Calculated properties

Crystal  Theory  Remark  Result
crystalline VWC2 on amorphous ZrO2 with 4.5 O/nm² between them  r2SCAN  a learned potential made the glass; this method failed its lab check  gate electrode EWF 4.218 eV
YSi/Si(100) contact, with segregated B  r2SCAN with HSE06 band edges  this method failed its lab check  n-type Schottky barrier 0.57 eV; p-type Schottky barrier 0.55 eV